Calculated properties

When InTe (Fm-3m) is measured, the bulk modulus is 69.7 GPa (6-coordinate). According to DFT-PBEsol, InTe (Fm-3m) has an incompressibility of 49 GPa. According to DFT-PBE, cubic Ga-In compound GaIn2 (Fm-3m) (remark: doubtful) has an average band velocity magnitude at E_F of 10.62 10⁵ m/s. At the DFT-PBEsol level, BaAlGe (P-6m2) shows a ΔE_f of -0.5 eV per atom. When MgCu2 (Fd-3m) is measured, the shear modulus is 36 GPa (Voigt average from measured stiffnesses). According to DFT-r2SCAN, MgCu2 (P6/mmm) has an electronic density of states near the Fermi level (within about 0.2 eV) of 0.326 states/eV per atom, an average band velocity magnitude at E_F of 10.66 10⁵ m/s, an isotropic shear modulus μ (Hill approximation) of 40.61 GPa, a Young's modulus (Voigt–Reuss–Hill average) of 106.3 GPa, a C11 of 181.4 GPa and a C12 of 85.53 GPa.